Computed values

Compound & Space group & Case & Theory & Remark & Result \\
\hline
solid Eu(diglyme)(hfac)3 & - & molecular crystal in P21/c with Z = 4 in the primitive cell, ordered approximant of a disordered structure & PBE0-D4//rev-vdW-DF2 & the same calculation in rev-vdW-DF2 missed its lab check on differences between like compounds & static-lattice sublimation energy 123.2 kJ mol⁻¹; approximate solid-to-gas enthalpy change at 298 K (static energy change − 2RT) 118.3 kJ mol⁻¹; van der Waals (D4) contribution to the static-lattice sublimation energy 139.5 kJ mol⁻¹ \\
VSi2 & P6222 & Br trapped at a vacancy of Si, Br next to 5 V and 9 Si & r2SCAN & - & closest Br-V contact 2.48 Å; closest Br-Si contact 2.65 Å; d(Br–V_Si) with the vacancy at the nearest ideal Si site 0.04 Å \\
Ru2Al3 & I4/mmm & Y migration by the vacancy mechanism, on Ru's site, paired with a vacancy of Ru & PBEsol on r²SCAN geometries & not checked against measurements & impurity–vacancy binding energy (positive if attractive) 0.99 eV \\
bare Si(111), with adatoms and rest atoms (2×2) & - & recoil ejection of Si from the surface, single trajectory, 6.834 eV recoil of the topmost Si atom along the outward surface normal, 4 Si–Si bonds to the substrate, cell area 1.54 nm², T = 0 K & r²SCAN molecular dynamics & - & magnetization integrated over the atomic spheres of the Si at 8.04 fs 0.00 μB; magnetization integrated over the atomic spheres of the Si at 17.19 fs 0.09 μB; magnetization integrated over the atomic spheres of the Si at 26.39 fs 0.13 μB; magnetization integrated over the atomic spheres of the Si at 40.66 fs 0.47 μB; magnetization integrated over the atomic spheres of the Si at 59.53 fs 0.52 μB; magnetization integrated over the atomic spheres of the Si at 82.85 fs 0.55 μB \\
amorphous In-Ga-Zn oxide (In:Ga:Zn = 2:1:3) & - & O atom (neighbours Ga at 1.82 Å (which has 4 O), Zn at 1.95 Å (5 O), Zn at 2.06 Å (4 O), In at 2.14 Å (6 O)), defect-free, quenched sample 5, 1 eV broadening, energy scale calibrated to ZnO's measured peak & r²SCAN with a full core hole & such values missed their lab check; a learned potential made the glass & X-ray absorption onset E$_{onset}$ at the O K edge (0.25 Mb criterion) 532.78 eV; O K-edge absorption centroid position in the 528–548 eV window 539.06 eV; photon energy of the 1st of 3 absorption maxima at the oxygen K edge 534.6 eV; O K-edge photoabsorption peak location (no. 2 of 3) 538.3 eV; position of the 3rd of 3 oxygen K-edge X-ray absorption peaks 542.1 eV \\
Fe_3/F-TiN(111) (full F layer on the next N sites) & - & - & r²SCAN+rVV10 & an idealized termination; this method missed its lab check; reactions weren't searched for, so a lower one may exist & energy of the surface-bond-breaking configuration relative to the lowest-energy intact configuration -2.45 eV \\
isolated slab with 6 metal-atom layers built from bulk ferroelectric Pca21 ZrO$_2$ in the (100) orientation & - & polar axis: c, supercell: 1×2 (51 Å²), surfaces: bare, defects per supercell: 1 Be_Zr + 1 V_O, dopant position: second cation layer & r²SCAN+rVV10 & this method missed its lab check; the doped film is only metastable with the dopants in the middle; includes a rearrangement of a face with the dopants in the middle & E(Be at site) − E(Be at mid-film), negative if favorable -0.722 eV per Be \\
aluminum nitride & - & Zr$_{Al}$-S$_{N}$ pair, charge +1, spin 1/2, about Cs symmetry, nucleus: Al with 4 N at 1.86 to 1.90 Å, 3.23 Å from the atom with the most spin, mean of 2 alike & HSE06 & the sign means little, as η is near 1 & e²qQ/h of ²⁷Al -2.93 MHz; EFG asymmetry parameter η 0.95 \\
molybdenum mononitride & Pnma, No. 62 & vacancy-mediated migration of germanium, replacing molybdenum, paired with a molybdenum vacancy, with b < c < a & RPBE on r²SCAN geometries & the same calculation in r2SCAN missed its lab check; the perfect host can distort, which makes this less sure; a structure wasn't relaxed in its final electronic state & E$_a$ for diffusion at constant c$_v$ 1.81 eV \\
reaction Ni(tmeda)* → Ni* + tmeda* on Si-terminated NiSi2(111) precovered with 5.2 Cl per nm² & - & 1.15 nm² cell, tmeda: tetramethylethylenediamine & harmonic transition-state theory on r²SCAN+rVV10//rev-vdW-DF2 & the same calculation in rev-vdW-DF2 missed its lab check on clean surfaces' barriers & decadic logarithm of the forward rate coefficient in s⁻¹ at 200 °C 4.8; decadic logarithm of the forward rate coefficient in s⁻¹ at 300 °C 6.4; decadic logarithm of the forward rate coefficient in s⁻¹ at 400 °C 7.5; log10 of the reverse reaction rate per site in s⁻¹ at unit coverages and 300 °C 7.9 \\
Ta(NMe2)5 adsorbed on hydroxylated bixbyite In2O3(111), with 3.4 bridging OH per nm² & - & intact molecule, surface coverage 0.56 nm^-2 & r²SCAN+rVV10 & not checked against measurements; the gap nearly closes, so it's sensitive to the cell and method; a bond of the surface opens & E$_{ad}$ (negative values indicate attraction to the surface) -1.42 eV \\
4H-silicon carbide & - & Pd$_{Si}$, 4H polytype, charge -1, spin 3/2, on the hexagonal site of Si, about C3v symmetry, nucleus: Si with 4 C at 1.87 to 1.89 Å, 6.18 Å from the atom with the most spin, mean of 3 alike & PBEsol on HSE06 geometries & - & local spin population from Voronoi analysis 0.005 electrons \\